Simulation summary

## a free-standing (001) film of 12 cation layers cut from polar orthorhombic (Pca21) HfO2, polar axis c, with 1 × (OH⁻ added on the positive face and H⁺ added on the negative face) per 26 Å² cell
r²SCAN+rVV10 results
remark: the same calculation in HSE06 missed its lab check; sensitive to the arrangement of H; the k-mesh can miss a band edge
ionisation energy from the bulk band edge (polarisation's positive face): 7.15 eV
IE from the bulk valence band edge (P⁻ face): 6.50 eV

## vacuum-separated Hf0.5Zr0.5O2 (100) slab containing 6 cation layers and constructed from the monoclinic structure (space group P21/c), Hf and Zr in alternate planes, with 3 H2O taken up on each face per 27 Å² cell
one-shot HSE06 on r²SCAN+rVV10 orbitals and geometries results
remark: this method missed its lab check; some molecules are loosely bound and turn easily; sensitive to the arrangement of H; the k-mesh can miss a band edge
IP (bulk VBM, average of both sides): 7.25 eV

## a free-standing (001) film of 4 cation layers cut from tetragonal (P42/nmc) ZrO2, indexed on a 3.6 × 3.6 × 5.2 Å cell, with 2 × (O replaced by 2 F) on each face per 26 Å² cell
HSE06 on r²SCAN+rVV10 geometries results
remark: not checked against measurements; the film left that phase as it relaxed, and what it became depends on the search; the k-mesh can miss a band edge
two-surface average ionization energy (IE): 8.83 eV
depth of the conduction band minimum below the vacuum level, averaged over both faces: 3.28 eV
calculated Eg (counting any surface states): 5.55 eV